Calculated properties

diamond cubic silicon (Fd-3m), substitutional Sb impurity neighboring N in an interstitial position, charge +1, Cs symmetry, local vibrational mode: the highest of 2 by r2SCAN meta-GGA → share of the mode's kinetic energy (on the defect's N) 0.77, share of the mode's kinetic energy (on a Si 1.73 Å from the defect's N) 0.08, share of the mode's kinetic energy (on a Si 1.74 Å from the defect's N) 0.08, share of the mode's kinetic energy (on a Si 1.77 Å from the defect's N) 0.06, angle of the motion from a ⟨111⟩ direction (for the defect's N) 12 degrees
monoclinic hafnium oxide (P21/c), substitutional Ti impurity at the Hf site neighboring H in an interstitial position, charge +1, C1 symmetry, local vibrational mode: the 2nd highest of 2, a bend or wag of H across its bond to O by r2SCAN meta-GGA → share of the mode's kinetic energy (on the defect's H) 0.94
wurtzite gallium nitride (P63mc), N self-interstitial neighboring the N self-interstitial, charge +2, Cs symmetry, local vibrational mode: the 4th highest of 8 found about its light atoms by r2SCAN meta-GGA (remark: the defect has a further local mode, which wasn't calculated) → share of the mode's kinetic energy (on an N 1.36 Å from the defect's N) 0.46, share of the mode's kinetic energy (on an N 1.34 Å from the defect's N) 0.37, share of the mode's kinetic energy (on one of the defect's two N) 0.10, share of the mode's kinetic energy (on the other of the defect's two N) 0.03
α-alumina, substitutional Cl impurity at the O site neighboring H in an interstitial position, charge +2, C1 symmetry, local vibrational mode: the 3rd highest of 3, a bend or wag of H across its bond to O by r2SCAN meta-GGA → share of the mode's kinetic energy (on the defect's H) 0.82, share of the mode's kinetic energy (on an O 0.99 Å from the defect's H) 0.06, angle of the motion from the c axis (for the defect's H) 72 degrees
4H-silicon carbide (P63mc), C self-interstitial, 4H polytype, charge -1, Cs symmetry, local vibrational mode: the 3rd highest of 4, mostly of atoms other than the defect's C by r2SCAN meta-GGA → share of the mode's kinetic energy (on a C 1.43 Å from the defect's C) 0.69, share of the mode's kinetic energy (on a nearby Si, the higher in share of 2 such) 0.10, share of the mode's kinetic energy (on a nearby Si, the lower in share of 2 such) 0.07, share of the mode's kinetic energy (on the defect's C) 0.07
monoclinic zirconia, substitutional Nb impurity at the Zr site neighboring H in an interstitial position, charge 0, C1 symmetry, local vibrational mode: the 3rd highest of 3 by r2SCAN meta-GGA → share of the mode's kinetic energy (on the defect's H) 0.91
bixbyite indium oxide (Ia-3), substitutional C impurity at the O site neighboring a substitutional C impurity at the O site, charge +4, C1 symmetry, local vibrational mode: the 6th highest of 6 found about its light atoms by r2SCAN meta-GGA (remark: further local modes may be missing) → share of the mode's kinetic energy (on an O 1.34 Å from the defect's C, the higher in share of 2 such) 0.37, share of the mode's kinetic energy (on an O 1.34 Å from the defect's C, the lower in share of 2 such) 0.34, share of the mode's kinetic energy (on the defect's C nearest to C) 0.18, share of the mode's kinetic energy (on the defect's C nearest to O) 0.08
hafnium silicate (HfSiO4) (I41/amd), H in an interstitial position neighboring H in an interstitial position, charge -2, C2 symmetry, local vibrational mode: the 4th highest of 4, shared by the defect's H and H by r2SCAN meta-GGA → share of the mode's kinetic energy (on the other of the defect's two H) 0.51, share of the mode's kinetic energy (on one of the defect's two H) 0.44, angle of the motion from the c axis (for the other of the defect's two H) 25 degrees
alpha-quartz silica (P3221), substitutional C impurity at the Si site neighboring a substitutional F impurity at the O site, charge 0, C1 symmetry, local vibrational mode: the 3rd highest of 4, in a phonon gap by r2SCAN meta-GGA (remark: may lie within the host's longitudinal optical band) → share of the mode's kinetic energy (on an O 1.38 Å from the defect's C) 0.38, share of the mode's kinetic energy (on a nearby Si, the higher in share of 2 such) 0.25, share of the mode's kinetic energy (on the defect's C) 0.11, share of the mode's kinetic energy (on a nearby Si, the lower in share of 2 such) 0.07, share of the mode's kinetic energy (on an O 1.35 Å from the defect's C) 0.06, share of the mode's kinetic energy (on an O 1.37 Å from the defect's C) 0.06
ordered Hf0.5Zr0.5O2 (Pc), substitutional C impurity at the O site neighboring a substitutional Sr impurity at the Hf site, polar orthorhombic phase, Hf and Zr in alternate (001) planes, charge +4, at a 3-fold site of O, C1 symmetry, local vibrational mode: the 4th highest of 5 by r2SCAN meta-GGA (remark: the structure changed as it relaxed) → share of the mode's kinetic energy (on the defect's C) 0.71, share of the mode's kinetic energy (on an O 1.29 Å from the defect's C) 0.12, share of the mode's kinetic energy (on an O 1.27 Å from the defect's C) 0.09, share of the mode's kinetic energy (on an O 1.28 Å from the defect's C) 0.07
IGZO (InGaZnO4) (P2/m), substitutional Al impurity at the Ga site neighboring the O self-interstitial, Ga and Zn ordered in rows, charge 0, Cs symmetry, local vibrational mode: the 2nd highest of 2, shared by the defect's O and Al by r2SCAN meta-GGA (remark: may lie within the host's longitudinal optical band) → share of the mode's kinetic energy (on the defect's O) 0.44, share of the mode's kinetic energy (on the defect's Al) 0.21, share of the mode's kinetic energy (on an O 1.85 Å from the defect's Al) 0.07, share of the mode's kinetic energy (on an O 1.83 Å from the defect's Al) 0.02
β-silicon nitride, substitutional Ti impurity at the Si site neighboring H in an interstitial position, charge -1, Cs symmetry, local vibrational mode: the 7th highest of 8, mostly of atoms other than the defect's H, in a phonon gap by r2SCAN meta-GGA → share of the mode's kinetic energy (on an N 2.06 Å from the defect's H, the higher in share of 2 such) 0.19, share of the mode's kinetic energy (on an N 2.06 Å from the defect's H, the lower in share of 2 such) 0.16, share of the mode's kinetic energy (on a nearby N, the highest in share of 3 such) 0.14, share of the mode's kinetic energy (on a nearby N, the 2nd highest in share of 3 such) 0.06, share of the mode's kinetic energy (on a nearby N, the 3rd highest in share of 3 such) 0.05, share of the mode's kinetic energy (on a Si 1.78 Å from the defect's H, the higher in share of 2 such) 0.04
beta-Ga2O3 (C2/m), C on O's site next to C on O's site, charge -1, at a 3-fold site of O, Ci but nearly C2h symmetry, local vibrational mode: the only one, mainly a stretch of C-C by r2SCAN meta-GGA → share of the mode's kinetic energy (on one of the defect's two C) 0.50, share of the mode's kinetic energy (on the other of the defect's two C) 0.50